First-principles data

At the HSE06 level, Be on Si's site next to Mg on Si's site in 4H-SiC [P63mc] (4H polytype, charge -1, spin 1/2, on the hexagonal site of Si and the hexagonal site of Si, about C1 symmetry) (remark: may be spin-contaminated) shows an integrated spin density summed over all Be sites of -0.02 electrons, an integrated spin density summed over all C sites of 0.93 electrons, an integrated spin density summed over all Mg sites of 0.08 electrons and an integrated spin density summed over all Si sites of 0.02 electrons.

At the HSE06 level, the magnesium–beryllium complex (MgC–BeC) in diamond (carbon) (net charge -1, electron spin 1/2, roughly Cs local symmetry) shows an integrated spin density summed over all Be sites of 0.00 electrons, an integrated spin density summed over all C sites of 0.95 electrons and an integrated spin density summed over all Mg sites of 0.05 electrons.

At the PBEsol on HSE06 geometries level, the beryllium–phosphorus complex (Beᵢ–P_N) in wurtzite gallium nitride (net charge +1, electron spin 1/2, roughly Cs local symmetry) (remark: this charge is never the stable one) shows an integrated spin density summed over all Be sites of 0.23 electrons, an integrated spin density summed over all Ga sites of 0.30 electrons, an integrated spin density summed over all N sites of 0.44 electrons and an integrated spin density summed over all P sites of 0.03 electrons.